Compound & Space group & Case & Method & Remark & Result \\
\hline
CuAl2 & I4/mcm & free-standing 3.96 nm thick (110) film, 37 atomic layers, both faces Al-terminated and cut 1.35 Å above the next Al layer & PBEsol on rescaled r²SCAN geometries & not checked against measurements & excess energy with respect to bulk at 0 K with metallic aluminum as the reference for surplus atoms 0.054 eV per atom; E$_{excess}$/A$_{nominal}$ at 0 K (surplus atoms vs. metallic Al) 1.18 J m-2 \\
iridium (Ir) & Fm$\bar{3}$m, cubic & free-standing 0.22 nm thick (111) film, 1-atom-thick layer & r2SCAN & not checked against measurements; the relaxation wasn't fully converged; magnetic here, unlike the bulk, perhaps spuriously & formation energy per atom relative to the parent bulk crystal at 0 K 2.080 eV per atom; excess energy per unit nominal surface area at 0 K 2.59 J m-2 \\